Within r2SCAN+rVV10, tetragonal (P42/nmc) Hf0.5Zr0.5O2 with Ce on 25% of the cation sites (stress-free, one quasi-random Hf12Zr12Ce8O64 cell) (remark: the tetragonal cell is distorted, and is tetragonal only on average) is found to have a mean Born effective charge of Ce of 5.45 e, a mean Born effective charge of Hf of 5.42 e, a mean Born effective charge of Zr of 5.52 e and a mean Born effective charge of O of -2.73 e.
A vanadium-for-gallium substitution in monoclinic gallium oxide (Wyckoff letter i, multiplicity 4, bonded to 6 O, mean bond length 2.00 Å) was studied in HSE06, where its distance from the V atom to its nearest neighbour, O (charge +2) equals 1.71 Å, its displacement of the V atom from the lattice site (charge +2) equals 0.17 Å, its distance from the V atom to its nearest neighbour, O (charge +1) equals 1.85 Å, its displacement of the V atom from the lattice site (charge +1) equals 0.03 Å, its distance from the V atom to its nearest neighbour, O (charge 0) equals 1.94 Å and its displacement of the V atom from the lattice site (charge 0) equals 0.03 Å.
Within RPBE on rescaled r2SCAN geometries, a free-standing wire, 0.47 nm across and running along [010], of iridium monosilicide (Pnma, No. 62) (4-atom Ir2Si2 repeat unit) (remark: this method missed its lab check on elements' work functions) is found to have a work function of 4.05 eV.
Within r2SCAN, a silicon-for-nitrogen substitution in zinc-blende boron nitride (net charge -1 e) is found to have an on-site force constant of Si (in any direction) of 48.8 eV/Å².
O at the Σ5 [001] symmetric tilt grain boundary with (210) boundary plane in fcc Rh (interstitial segregant, 6.19 atoms/nm² of boundary) was studied in r2SCAN, where its shortest O-Rh distance equals 1.98 Å, its Bader charge of the O solute equals -0.88 e and its expansion normal to the boundary, relative to the clean one equals 0.22 Å.
Within r2SCAN+rVV10, wurtzite AlN with Y on 8.33% of the cation sites ((0001) film at +3% biaxial strain, one quasi-random Al44Y4N48 cell) (remark: this method missed its lab check) is found to have an optical permittivity perpendicular to c of 4.54 and an optical permittivity along c of 4.67.
Within ωB97M-V//ωB97X-D3(BJ), the gas-phase ion-pair formation e⁻ + SiCl(NH2)3 → SiCl(NH2)2⁺ + NH2⁻ + e⁻ (remark: not checked against measurements) is found to have a thermochemical threshold energy at 0 K of 10.22 eV.
Within ωB97M-V//ωB97X-D3(BJ), the gas-phase dissociation Fe(CO)4(CNMe)⁺ → Fe(CO)4⁺ + CNMe (CNMe: methyl isocyanide) (remark: not checked against measurements; far from the other functionals; the double hybrid and the other functionals disagree; a ground state's spin is unsure) is found to have a dissociation energy at 0 K of 2.03 eV.